DFT results

We ran RPBE//r²SCAN+rVV10 on a neutral Pb atom on Si's site in H-terminated Si(111) (surface supercell of 1.15 nm²) (remark: r2SCAN+rVV10 missed its lab check) and found that its segregation energy from the eighth atomic layer to the top atomic layer (negative if favourable) is 0.13 eV, its segregation energy from the eighth atomic layer to the second atomic layer (negative if favourable) is -0.07 eV, its segregation energy from the eighth atomic layer to the third atomic layer (negative if favourable) is -0.14 eV and its segregation energy from the eighth atomic layer to the fourth atomic layer (negative if favourable) is -0.03 eV.